DFT results

beta-gallia [C2/m], Be_Ga-Be_Ga associate, charge -1, spin 1/2, on the Ga site with 4 O at a mean 1.84 Å and the Ga site with 4 O at a mean 1.84 Å, about Cs symmetry, nucleus: Ga with 6 O at 1.92 to 2.12 Å, 2.12 Å from the atom with the most spin | PBEsol on HSE06 geometries | Voronoi atomic spin population ρ -0.006 electrons
a 4-atom Ti cluster on bare GaN(10-10), lowest form found, unreacted with the surface | HSE06+D3(BJ)//r2SCAN+rVV10 (remark: the same calculation in r2SCAN+rVV10 missed its lab check; rests on an intact structure that is metastable against reacting with the surface; the flat form isn't level) | binding energy per atom relative to free atoms (positive = bound) 4.21 eV | fragmentation energy into adsorbed clusters of 2 and 2 atoms -0.86 eV
Al adatom at a close-packed W(110) step | r2SCAN+rVV10 (remark: this method missed its lab check on metal adatoms; the slab's magnetism may be an artefact) | ΔE_ads at the bottom of the step, from the free atom (negative for exothermic adsorption) -5.074 eV
amorphous HfO2 on amorphous Al2O3, Hf atom (bonded to 7 O at 2.02 to 2.36 Å; 1.7 Å from the defect's centre; 0.6 Å into the amorphous HfO2 from the interface) at an O vacancy (charge +2; 0.5 Å into the amorphous HfO2 from the interface) in a stack | PBEsol ΔSCF on HSE06 geometries (remark: atoms' shifts narrowly missed their lab check; one small model of the interface; includes a wider rearrangement of the stack; atoms move off their sites; the frozen core made Hf's shifts 21% too large in test molecules) | Hf 4f core-level shift relative to the same atom in the defect-free structure 0.13 eV | initial-state component of the Hf 4f CLS vs. the same atom in the defect-free cell 0.13 eV | Hf 4f chemical shift due to final-state effects, relative to the same atom in the defect-free system 0.00 eV
zinc(II) selenide, Al_Zn-N_Se associate, defect charge of 0 | r2SCAN (remark: such values missed their lab check, which had only other elements) | initial-state chemical shift of the Zn 2p binding energy with respect to the defect-free host, averaged over 3 atoms located 2.5 Å from the center of the defect -0.23 eV | initial-state chemical shift of the Se 3d binding energy with respect to the defect-free host, averaged over 3 atoms located 3.0 Å from the center of the defect 0.25 eV | initial-state chemical shift of the Se 3d binding energy with respect to the defect-free host, averaged over 6 atoms located 4.1 Å from the center of the defect -0.08 eV | initial-state chemical shift of the Se 3d binding energy with respect to the defect-free host, averaged over 2 atoms located 4.8 Å from the center of the defect -0.11 eV | initial-state chemical shift of the Zn 2p binding energy with respect to the defect-free host, averaged over 2 atoms located 5.1 Å from the center of the defect 0.14 eV
a single Co adatom on two layers of pseudomorphic Co on Rh(111) | transition-state theory on PBEsol (remark: not checked against measurements; it's partly embedded in the top layer; the added element's arrangement is assumed) | hopping rate per path in the easiest direction at 25 °C 1.2e+07 s⁻¹ | hopping rate per path in the easiest direction at 100 °C 1.8e+08 s⁻¹ | hopping rate per path in the easiest direction at 250 °C 3.6e+09 s⁻¹ | hopping rate per path in the easiest direction at 400 °C 2e+10 s⁻¹
adsorbate-free Si(001)-(2×1) strained biaxially by +3.0% in the surface plane, neutral Te atom on Si's site, 2.51 nm² supercell | r2SCAN+rVV10 (remark: this method missed its lab check) | E_seg(9→3), site below a dimer row, negative = favourable -0.68 eV
GaSb [F-43m], O on Sb's site at the Sb core of the 90° Shockley partial, Burgers vector 1/6⟨112⟩, line along ⟨110⟩, glide plane (111), core structure: glide set, with the double-period reconstruction, one defect per 17.3 Å of line | r2SCAN (remark: this method missed its lab check in Si; includes the potential of a charged line, which depends on the cell) | defect–dislocation interaction energy at defect charge q = -1, with attraction counted as positive 1.87 eV
an O vacancy with added 2 Cl near the interface of SiO2 on Si(001) (model 2), 0.8 Å into the Si from interface 1 | r2SCAN (remark: one site in one model; one charge is only metastable; the same calculation in HSE06 missed its lab check) | thermodynamic transition level ε(+2/+1) relative to the Si valence band maximum -0.17 eV
short-circuited NbN(111)/Hf0.5Zr0.5O2(001)/NbN(111) capacitor with a polar Pca2_1 film and Nb-terminated electrodes, 8 cation planes thick, ordered alloy, rock-salt NbN strained to fit the film, abrupt single-domain model, polarization counted from cubic fluorite, polarized from bottom to top, with one O moved from the film's outermost layer into the electrode at the bottom interface, one per 79 Å², neutral cell, planes counted from the interface that the polarization points away from | r2SCAN+rVV10 (remark: not checked against measurements; an electrode reconstructed; the defect may be spread over several sites) | mean cation Bader charge q_Bader in cation plane 7 2.64 e | mean cation Bader charge q_Bader in cation plane 8 2.13 e
HfZrO4 [Pc], vacancy of O next to a vacancy of Zr, on the O site with 2 Hf + 2 Zr neighbours at a mean 2.19 Å, net spin 0 μB at charge +2 and 1 μB at charge +1, in a metastable form at charge +1 | HISS (remark: this method missed its lab check) | (+1/+2) CTL above the VBM 1.96 eV | (+1/+2) CTL below the CBM 4.54 eV
clean Ge(111) 2×2 surface with Ge adatoms, neutral N atom on Ge's site, 1.66 nm² supercell | HSE06-D3(BJ)//r2SCAN+rVV10 (remark: r2SCAN+rVV10 missed its lab check; includes a rearrangement of the surface; may include the trapping of the dopant's carrier) | segregation energy, sixth layer → adatom position, negative if favourable -0.57 eV | ΔE_seg(6→1, adatom-capped site), negative = favourable -0.82 eV | segregation energy from the sixth atomic layer to the second atomic layer, negative if favourable -1.47 eV
anatase TiO2 co-doped with 1 Ga and 1 V on Ti sites per 16 formula units, lowest in energy of the arrangements tried, cell shape and volume relaxed, space group P1, parent anatase cell axes with a ≤ b | PBEsol (remark: not checked against measurements; includes local shifts around the defects) | average Ti polar off-centering along a 0.006 Å | average Ti polar off-centering along b 0.005 Å | average polar displacement of Ti along c 0.000 Å
N on O's site near the interface of amorphous Al2O3 on ZnO(11-20), 2.3 Å from interface 1 on the ZnO side | r2SCAN (remark: one site in one model; a metastable level in HSE06; the same calculation in HSE06 missed its lab check) | Fermi level position above the ZnO VBM where the stable charge state changes between +2 and +1 0.62 eV
antipolar orthorhombic (Pbca) HfO2 with Y on 6.25% of the cation sites and compensating vacancies on 1.56% of the O sites, clamped to the polar phase's (111) plane at 0% biaxial strain, in its own lowest orientation, one quasi-random Hf30Y2O63 cell | r2SCAN (remark: not checked against measurements) | total energy relative to the ferroelectric orthorhombic (Pca2_1) film -12.0 meV per formula unit
the gas-phase reaction SiF4(thf) → SiF4 + THF, thf: tetrahydrofuran | ωB97M(2)//PBE0-D3(BJ) (remark: not checked against measurements) | bond strength as the dissociation enthalpy at T = 298 K 24.2 kJ mol⁻¹
Ta5N6 [P63/mcm], Cd on N's site | r2SCAN (remark: not checked against measurements; the ideal crystal is unstable in this method) | defect formation energy of dissolved Cd, chemical potentials set by bulk Cd and N2 5.33 eV
gas-phase ligand exchange TaH3Cp2 + SiH2Cl2 → TaH2Cp2Cl + SiH3Cl | ωB97X-D3(BJ) | length of the first reactant's tantalum–hydrogen bond undergoing reaction 1.77 Å | Ta-H Mayer BO (reacting bond, reactant 1) 0.92 | Hirshfeld charge of Ta in the first reactant 0.25 e | d(Si–Cl) of the reacting bond in the second reactant 2.04 Å | Mayer bond order of the second reactant's reacting silicon–chlorine bond 1.18 | Hirshfeld atomic charge q(Si) in the second reactant 0.35 e
bare GaAs(110), etch step CH3F(g) → CH3 (on 1 As) + F (on 1 Ga) (CH3F breaking its C-F bond), 1.35 nm² cell | r2SCAN+rVV10 (remark: not checked against measurements) | initial-state adsorption energy Ead (negative for binding) -0.46 eV | E(product) − E(separated reactants) -1.54 eV
Si0.5Ge0.5(100)-(2×1), with one H on each dimer atom, etch step (*Ge)(*Si)Si(OH)2 + H2O(g) + H2O(g) → (*Ge)Si(OH)3 + *SiH + H2O(g) (H2O breaking the Si-Si back bond, with a second H2O as the proton's relay; once the site has reacted with 1 H2O), at the Si that starts bonded to O at 1.64, O at 1.65, Si at 2.36 and Ge at 2.41 Å, whose 2.36 Å bond breaks, 1.22 nm² cell | RPBE//r2SCAN+rVV10 (remark: not checked against measurements; one random arrangement of the alloy) | E(slab with both reactants co-adsorbed) − E(slab) − ΣE(isolated molecules) -0.43 eV | ΔE on going from isolated reactants to isolated products at the preferred site among those tested -0.41 eV
ZnEt2 adsorbed on bare tetragonal SrTiO3(001), SrO-ended, 0.83 intact molecules per nm² | r2SCAN+rVV10 (remark: the real surface's reconstruction is left out) | length of the shortest adsorbate-to-surface Zn-Sr bond 3.21 Å | length of the shortest adsorbate-to-surface C-Sr bond 2.99 Å | length of the shortest adsorbate-to-surface Zn-O bond 1.96 Å | maximum change in Zn–C bond length upon adsorption 0.078 Å
pristine copper (111) substrate, surface Cu atom (bonded to 9 Cu, and to Al of the adsorbate; level with the adsorbate-free surface's top heavy atom) beside intact adsorbed AlH3(NMe3), coverage 1.14 × 10¹⁴ cm⁻² | r2SCAN ΔSCF on r2SCAN+rVV10 geometries (remark: its lab check passed, but had no case like this; at best metastable, as a reacted form is lower) | binding energy of the Cu 2p3/2 photoemission line (zero at the Fermi level, calibrated using one measured line) 932.72 eV | XPS chemical shift of Cu 2p3/2 from the substrate component -0.09 eV | initial-state contribution to the Cu 2p3/2 core-level shift relative to the substrate peak -0.21 eV | final-state contribution to the Cu 2p3/2 core-level shift relative to the substrate peak 0.12 eV
Al(C2H5)2F* → Al(C2H5)F* + C2H5* on Al-terminated Ni2Al3(10-11) | RPBE//rev-vdW-DF2 | activation energy from the adsorbed reactant 0.41 eV | energy of the activated complex relative to the reactant in the gas phase -0.62 eV
α-cristobalite SiO2(101) with a single-silanol density of 4.9 nm⁻², band of the symmetric Al-C stretch of CH3 bonded to Al (mixed with the rock of CH3 bonded to Al; the higher in wavenumber of 2 such; one mode per cell) at the reacting site after the step O-SiMe3* + Al2Me6 → O-Al2Me5* + SiMe4 (earlier: SiMe3(NMe2) binds at O-H and loses NMe2 as HNMe2), 1.6 nm² surface cell | r2SCAN+rVV10 (remark: not checked against measurements; the product may have lower forms) | absolute IR intensity A per cell (E-field perpendicular to the surface) 3.0 km/mol